According to B2GP-PLYP-D3(BJ)//ωB97X-D3(BJ), the gas-phase dissociative ionization e⁻ + PtMe3(NH2) → PtMe3 + NH2⁺ + 2 e⁻ (remark: not checked against measurements) has an E_th (thermochemical, 0 K) of 13.72 eV.
At the CCSD(T)//ωB97X-D3(BJ) level, the gas-phase dissociative ionization e⁻ + MgCp(NHMe) → MgCp⁺ + NHMe + 2 e⁻ (remark: not checked against measurements) shows an E_th (thermochemical, 0 K) of 9.79 eV.
At the r2SCAN-D4//ωB97X-D3(BJ) level, the gas-phase dissociative ionization e⁻ + Hf(OMe)4(NMe3) → Hf(OMe)4 + NMe3⁺ + 2 e⁻ (remark: not checked against measurements) shows an E_th (thermochemical, 0 K) of 8.22 eV.
According to B2GP-PLYP-D3(BJ)//ωB97X-D3(BJ), the process e⁻ + Cr(CO)5(PF3) → Cr(CO)5 + PF3⁻ (dissociative attachment, gas phase) (remark: not checked against measurements) has an E_th (thermochemical, 0 K) of 2.41 eV.
At the ωB97M-V//ωB97X-D3(BJ) level, the gas-phase dissociative ionization e⁻ + HfCl(NMe2)2 → HfCl(NMe2) + NMe2⁺ (rearranged) + 2 e⁻ (remark: not checked against measurements; the spin-orbit correction may lower a closed shell slightly too much) shows an E_th (thermochemical, 0 K) of 9.55 eV.
According to r2SCAN-D4//ωB97X-D3(BJ), the gas-phase dissociative ionization e⁻ + SbMe2(NEt2) → SbMe2 + NEt2⁺ (rearranged) + 2 e⁻ (remark: not checked against measurements) has an E_th (thermochemical, 0 K) of 7.18 eV.
According to r2SCAN-D4//ωB97X-D3(BJ), the gas-phase dissociative ionization e⁻ + Mo(vtms)(CO)5 → Mo(vtms)(CO)4⁺ + CO + 2 e⁻ (vtms: vinyltrimethylsilane) (remark: not checked against measurements; a structure keeps a stray imaginary mode) has an E_th (thermochemical, 0 K) of 8.90 eV.
At the B2GP-PLYP-D3(BJ)//ωB97X-D3(BJ) level, the electron-induced heterolytic cleavage SeH(NiPr2) → Se(NiPr2)⁺ + H⁻ in the gas phase (remark: not checked against measurements) shows an E_th (thermochemical, 0 K) of 9.17 eV.
At the B2GP-PLYP-D3(BJ)//ωB97X-D3(BJ) level, the gas-phase dissociative ionization e⁻ + Hf(GeH3)(NMe2)3 → Hf(NMe2)3⁺ + GeH3 + 2 e⁻ (remark: not checked against measurements) shows an E_th (thermochemical, 0 K) of 8.48 eV.
At the ωB97M-V//ωB97X-D3(BJ) level, the gas-phase dissociative ionization e⁻ + Ni(OH)(hfac) → Ni(OH)⁺ + hfac + 2 e⁻ (hfac: hexafluoroacetylacetonato) (remark: not checked against measurements) shows an E_th (thermochemical, 0 K) of 12.68 eV.
At the PBE0-D3(BJ)//ωB97X-D3(BJ) level, the gas-phase dissociative electron attachment e⁻ + NbCl4(NEtMe) → NbCl3(NEtMe)⁻ + Cl (remark: not checked against measurements) shows an E_th (thermochemical, 0 K) of 1.44 eV.
According to CCSD(T)//ωB97X-D3(BJ), the gas-phase ion-pair formation e⁻ + Ti(NMe2)(OH)3 → Ti(NMe2)(OH)2⁺ + OH⁻ + e⁻ (remark: not checked against measurements) has an E_th (thermochemical, 0 K) of 9.38 eV.
At the PBE0-D3(BJ)//ωB97X-D3(BJ) level, the gas-phase dissociative ionization e⁻ + Ga(NMe2)3 → Ga(NMe2)2 + NMe2⁺ (rearranged) + 2 e⁻ (remark: not checked against measurements) shows an E_th (thermochemical, 0 K) of 8.89 eV.
According to B2GP-PLYP-D3(BJ)//ωB97X-D3(BJ), the gas-phase ion-pair formation e⁻ + Ti(NHMe)(NMe2)3 → Ti(NHMe)(NMe2)2⁺ + NMe2⁻ + e⁻ (remark: not checked against measurements) has an E_th (thermochemical, 0 K) of 8.54 eV.
According to ωB97M-V//ωB97X-D3(BJ), the gas-phase dissociative ionization e⁻ + CoCp(SMe2) → CoCp + Me2S⁺ + 2 e⁻ (remark: not checked against measurements) has an E_th (thermochemical, 0 K) of 9.91 eV.
According to CCSD(T)//ωB97X-D3(BJ), the gas-phase dissociative electron attachment e⁻ + Co(EtCp)H → CoH + EtCp⁻ (remark: not checked against measurements; spin-contaminated) has an E_th (thermochemical, 0 K) of 1.92 eV.
According to CCSD(T)//ωB97X-D3(BJ), the gas-phase dissociative electron attachment e⁻ + MgCl(NEtMe) → MgCl + NEtMe⁻ (remark: not checked against measurements) has an E_th (thermochemical, 0 K) of 2.41 eV.
According to CCSD(T)//ωB97X-D3(BJ), the gas-phase dissociative electron attachment e⁻ + GaCl2(NMe3) → GaCl(NMe3)⁻ + Cl (remark: not checked against measurements) has an E_th (thermochemical, 0 K) of 2.79 eV.
According to B2GP-PLYP-D3(BJ)//ωB97X-D3(BJ), the gas-phase dissociative electron attachment e⁻ + Hf(allyl)(NMe2)3 → Hf(allyl)(NMe2)2⁻ + NMe2 (remark: not checked against measurements) has an E_th (thermochemical, 0 K) of 3.26 eV.
According to B2GP-PLYP-D3(BJ)//ωB97X-D3(BJ), the gas-phase dissociative electron attachment e⁻ + GaH2(hmds) → GaH(hmds)⁻ + H (hmds: bis(trimethylsilyl)amido) (remark: not checked against measurements) has an E_th (thermochemical, 0 K) of 1.69 eV.
At the r2SCAN-D4//ωB97X-D3(BJ) level, the ionizing collision of an electron with a free AsCl2(NiPr2) molecule producing AsCl(NiPr2) + Cl⁺ + 2e (remark: not checked against measurements) shows an E_th (thermochemical, 0 K) of 16.34 eV.
At the B2GP-PLYP-D3(BJ)//ωB97X-D3(BJ) level, the gas-phase ion-pair formation e⁻ + Cr(CO)4(NCMe) → Cr(CO)4⁻ + MeCN⁺ + e⁻ (NCMe: acetonitrile) (remark: not checked against measurements; spin-contaminated) shows an E_th (thermochemical, 0 K) of 11.99 eV.
At the CCSD(T)//ωB97X-D3(BJ) level, the gas-phase dissociative ionization e⁻ + Mo(NtBu)F → Mo(NtBu) + F⁺ + 2 e⁻ (remark: not checked against measurements; some of this molecule's thresholds have a large triples correction; a ground state's spin is unsure; spin-contaminated) shows an E_th (thermochemical, 0 K) of 23.49 eV.
At the CCSD(T)//ωB97X-D3(BJ) level, the gas-phase dissociative ionization e⁻ + GeH3(OtBu) → GeH2(OtBu) + H⁺ + 2 e⁻ (remark: not checked against measurements) shows an E_th (thermochemical, 0 K) of 17.14 eV.